[r2SCAN] LaNi2Si in R-3m, structure optimized with r2SCAN: ballistic conductance per area (across the (0001) plane) = 0.367 ×10¹⁵ S/m², ballistic conductance per area (across the (10-10) plane) = 0.737 ×10¹⁵ S/m², ballistic conductance per area (across the (11-20) plane) = 0.719 ×10¹⁵ S/m², ballistic conductance per area (across the (10-11) plane) = 0.736 ×10¹⁵ S/m²
[CCSD(T)//ωB97X-D3(BJ)] the gas-phase dissociative electron attachment e⁻ + SOF4 → SOF3 + F⁻ (remark: not checked against measurements): thermochemical threshold energy at 0 K = 0.43 eV
[B3LYP-D4/C-PCM] the first transition state in the aqueous cleavage of the Si-Si bond of Si(OH)3-SiH3 (a cluster model of silicon) by HF, 4 further explicit waters, etchant at 1 mol/L, associative path; at this point: Si-F forms: Si-Si distance (bond to the leaving group) = 2.332 Å, magnitude of the imaginary frequency = 119 cm-1, Si-F distance (forming bond) = 2.286 Å, angle between the forming bond and the bond to the leaving group = 77 degrees
[LAK ΔSCF on r²SCAN geometries] amorphous oxide with a metal composition of In:Ga:Zn = 1:2:1, In atom (neighbours O at 2.04, 2.07, 2.12, 2.15 and 2.18 Å; nearest metal In at 3.14 Å; 2.37 Å from the defect) at an O vacancy (charge +2; the missing O was bonded to 2 In and 1 Ga; nearest metals In at 2.4 Å, Ga at 2.6 Å, Ga at 2.8 Å, In at 3.0 Å and Ga at 3.2 Å) (remark: not checked against measurements; a learned potential made the glass; without the cell's charged background, about 0.2 eV higher per unit of positive charge): core-level In 3d binding-energy shift (relative to its element's mean in the defect-free film) = -0.03 eV
[r2SCAN] diamond cubic Si in Fd-3m, interstitial Sc, in its lowest form at each charge (remark: the spin is unsure): relaxation volume (charge 0) = 11.2 Å³, slope of the formation energy with tensile biaxial strain in the (001) plane (charge 0) = -86 meV/%, slope of the formation energy with tensile strain under uniaxial stress along [110] (charge 0) = -40 meV/%
[r²SCAN + a Boltzmann size-effect model] Cu3Au-type HfIr3, single-crystalline, (001) top surface, I ∥ [100], specularity parameter p = 0 at all surfaces (remark: not checked against measurements; its bulk resistivity comes from a calculation that missed its lab check): square-wire resistivity at 295 K (5 nm wide) = 28.8 μΩ cm, square-wire resistivity at 295 K (10 nm wide) = 19.7 μΩ cm, square-wire resistivity at 295 K (20 nm wide) = 15.0 μΩ cm
[r²SCAN-D4/SMD//B3LYP-D4] the aqueous cleavage of the Si-Br bond of SiH3-Br by HF2⁻, 3 further explicit waters, etchant at 1 mol/L, associative path (remark: this method missed its lab check): Gibbs energy of the reactant complex relative to the separated reactants (25 °C) = 27.7 kJ/mol, Gibbs energy of the intermediate relative to the separated reactants (adduct, 25 °C) = -25.2 kJ/mol, Gibbs energy of the product complex relative to the separated reactants (25 °C) = -46.2 kJ/mol
[ωB97M-V//ωB97X-D3(BJ)] reactant complex of the gas-phase reaction Ru(dmbd)(CO)2 + Si(OH)(NH2)3 → RuH(OSi(NH2)3)(dmbd)(CO)2, singlet; second reactant: a molecular model of a silanol on nitride; surface modeled: silicon nitride; dmbd: 2,3-dimethylbutadiene (remark: not checked against measurements): enthalpy at 298 K relative to the separated reactants = -114.9 kJ/mol
[rev-vdW-DF2] breakdown of C2H5 already adsorbed on platinum (111) into CH3* and CH2* (remark: not checked against measurements): reaction energy (each species adsorbed separately) = 0.23 eV
[PBE0-D3(BJ)//ωB97X-D3(BJ)] the gas-phase ion-pair formation e⁻ + SiF4(PMe3) → SiF3(PMe3)⁺ + F⁻ + e⁻ (remark: not checked against measurements): thermochemical threshold energy at 0 K = 7.97 eV
[r²SCAN+rVV10//rev-vdW-DF2] CH3CHOH/Ru(0001) with 1.9 EtCp nm⁻² preadsorbed, simulation cell of 1.59 nm² in the surface plane (remark: the same calculation in rev-vdW-DF2 missed its lab check on clean surfaces): formation energy (against CH4(g), H2O(g) and H2(g)) = 1.47 eV
[r²SCAN+rVV10] Mo_i (intralayer) in free-standing monolayer 2H-WSe2 (remark: such values missed their lab check): transition level above valence band (+2/+1) = -0.33 eV, transition level below conduction band (+2/+1) = 2.03 eV, transition level relative to the vacuum level (+2/+1) = -5.67 eV